Relaxed structures from a DFT study of the etch step *OH + *OH → *O + H2O(g) (H2O forming from OH and a neighbouring OH; once the site has reacted with 2 HBr) on bare amorphous HfO2

They can include metastable forms and reference structures, such as a clean host or a free molecule. Learned potentials proposed many of the starting structures, and made any amorphous part.

A slab (Br2H6Hf28O58), relaxed in r2SCAN+rVV10 with the first 49 atoms held:
94
Lattice="11.0452 0 0 -0.3012 10.8186 0 0 0 25" pbc="T T F"
H 3.936 6.808 6
O 4.147 7.473 6.655
H 0.503 1.544 7.021
H 2.618 3.776 7.005
O 1.034 0.885 7.479
O 1.971 3.436 7.627
H 6.892 8.544 7.691
O 1.544 9.102 7.87
O 9.528 8.735 8.066
Hf 3.057 7.979 8.209
H 4.377 10.627 8.22
O 2.018 6.307 8.3
O 4.565 9.685 8.312
O 6.901 8.257 8.61
Hf -0.088 9.996 8.559
O 10.165 4.413 8.75
Hf 2.333 1.742 8.914
O 4.261 1.958 8.916
Hf 1.026 4.792 8.981
H 6.879 6.044 8.958
O 9.872 0.572 9.287
O 6.962 5.309 9.578
O 7.571 2.533 9.751
Hf 8.725 8.243 9.782
O 1.72 0.124 9.932
Hf 5.617 9.168 10.042
O 1.548 3.061 10.13
Hf 8.717 4.309 10.109
O 3.958 7.954 10.117
Hf 5.618 2.347 10.356
O 9.403 6.454 10.389
O 10.53 9.066 10.431
O 5.564 0.263 10.567
Hf 8.797 1.012 10.78
O 7.66 9.826 10.836
O 0.983 5.385 10.872
O 5.046 4.194 10.951
O 6.887 7.56 10.973
O 9.74 2.813 11.216
Hf 6.206 5.764 11.69
O 1.466 8.172 11.661
Hf 0.733 10.249 11.7
Hf -0.152 6.857 11.828
Hf 0.517 3.438 11.92
O 7.726 4.499 11.956
O 4.279 2.079 12.061
O 6.846 1.814 12.203
Hf 3.387 7.977 12.179
O 5.192 9.052 12.168
O 9.937 0.149 12.284
O 0.97 1.473 12.348
O 4.132 6.123 12.344
O 10.302 5.032 12.59
O 2.825 10.213 12.576
Hf 5.145 0.305 12.686
Hf 7.38 8.723 12.747
Hf 3.971 3.95 12.774
O 9.407 8.062 12.838
O 2.018 4.101 13.18
O 6.759 6.907 13.412
Hf 7.463 3.131 13.61
O 6.647 10.43 13.617
O 5.741 4.468 13.665
O 0.478 9.85 13.71
O 0.501 6.843 13.868
Hf 10.742 1.014 13.995
O -0.075 3.082 14.237
O 3.06 8.148 14.21
O 8.761 1.645 14.359
O 4.405 0.341 14.613
Hf 10.401 5.112 14.565
O 8.411 4.694 14.678
Hf 2.306 10.107 14.72
O 3.756 3.108 14.759
Hf 10.259 8.543 14.785
O 7.974 8.67 14.938
O 1.586 1.109 14.994
O 6.309 2.474 15.09
Hf 1.832 3.137 15.229
Hf 7.635 6.54 15.178
Hf 2.017 6.816 15.329
Hf 7.708 10.782 15.269
O 9.728 10.442 15.421
O 9.629 6.759 15.626
O 1.002 5.035 15.697
Hf 5.099 4.411 15.847
O 3.599 5.703 15.769
O 1.033 8.512 15.866
Hf 5.164 1.343 16.295
O 6.413 5.809 16.417
O 6.779 0.306 16.714
O 4.934 3.043 17.238
Br 3.179 10.261 17.338
Br 1.642 2.773 17.736
